We ran DFT-LDA on a sheet of TiSnS2Se2 (space group Pm) (3 layers) (remark: doubtful: it includes the strain energy of another functional's geometry) and found that its cleavage energy Ecl is 0.26 J/m².

We ran r2SCAN meta-GGA on Cr2S4Ti (001) (space group #12) (15.8-Å-thick slab) (remark: doubtful) and found that its WF is 4.79 eV.